First-principles data

r2SCAN+rVV10 gives HCl adsorbed on bare monoclinic ZrO2(001) (coverage 0.93 per nm², reacted: split into Cl (on Zr) and H (on O), 1 Cl-H bond opened) (remark: the surface is metastable, as it has a lower form) a shortest bond from adsorbate Cl to surface Zr of 2.45 Å, a shortest bond from adsorbate H to surface O of 0.96 Å and a shortest hydrogen bond (O-H···Cl, from the surface's H to the acceptor) of 2.41 Å.